DFT results

| Crystal | Space group | Theory | Result |
|---|---|---|---|
| cubic magnesium ruthenium iridium antimonide MgRuIrSb | No. 216 | r2SCAN meta-GGA | imaginary dielectric function ε2 (interband only) at 3 eV 15; imaginary dielectric function ε2 (interband only) at 5 eV 9.6 |
| MgPd2Pt5 | I4/mmm | r2SCAN meta-GGA | imaginary dielectric function ε2 (interband only) at 0.5 eV 150; imaginary dielectric function ε2 (interband only) at 0.75 eV 84; imaginary dielectric function ε2 (interband only) at 1 eV 57; imaginary dielectric function ε2 (interband only) at 1.25 eV 46; imaginary dielectric function ε2 (interband only) at 1.5 eV 39; imaginary dielectric function ε2 (interband only) at 2 eV 27 |
| trigonal cobalt platinum telluride Co2PtTe6 | No. 162 | r²SCAN+rVV10 | imaginary dielectric function ε2 (interband only) at 3 eV 12; imaginary dielectric function ε2 (interband only) at 5 eV 7.2 |
| rhombohedral bismuth cobalt sulfide BiCoS2 | No. 166 | r2SCAN meta-GGA | imaginary dielectric function ε2 (interband only) at 0.5 eV 2.2; imaginary dielectric function ε2 (interband only) at 0.75 eV 4.7; imaginary dielectric function ε2 (interband only) at 1 eV 10; imaginary dielectric function ε2 (interband only) at 1.25 eV 14; imaginary dielectric function ε2 (interband only) at 1.5 eV 19; imaginary dielectric function ε2 (interband only) at 2 eV 17 |
| monoclinic Pd-Ag-Au compound PdAg6Au2 | No. 12 | r2SCAN meta-GGA | imaginary dielectric function ε2 (interband only) at 0.5 eV 60; imaginary dielectric function ε2 (interband only) at 0.75 eV 21; imaginary dielectric function ε2 (interband only) at 1 eV 8.5; imaginary dielectric function ε2 (interband only) at 1.25 eV 4.7; imaginary dielectric function ε2 (interband only) at 1.5 eV 4.2; imaginary dielectric function ε2 (interband only) at 2 eV 6.3 |
| Pd8Sb2P | C2/m | r2SCAN meta-GGA | imaginary dielectric function ε2 (interband only) at 0.5 eV 57; imaginary dielectric function ε2 (interband only) at 0.75 eV 40; imaginary dielectric function ε2 (interband only) at 1 eV 33; imaginary dielectric function ε2 (interband only) at 1.25 eV 27; imaginary dielectric function ε2 (interband only) at 1.5 eV 22; imaginary dielectric function ε2 (interband only) at 2 eV 16 |
| tetragonal V-Cr-Co compound V2CrCo | No. 123 | r2SCAN meta-GGA | imaginary dielectric function ε2 (interband only) at 0.5 eV 41; imaginary dielectric function ε2 (interband only) at 0.75 eV 39; imaginary dielectric function ε2 (interband only) at 1 eV 40; imaginary dielectric function ε2 (interband only) at 1.25 eV 35; imaginary dielectric function ε2 (interband only) at 1.5 eV 29; imaginary dielectric function ε2 (interband only) at 2 eV 28 |
| tetragonal Ba-Zn-Al-Sn compound Ba2Zn3Al4Sn | No. 115 | r2SCAN meta-GGA | imaginary dielectric function ε2 (interband only) at 3 eV 16; imaginary dielectric function ε2 (interband only) at 5 eV 5.4 |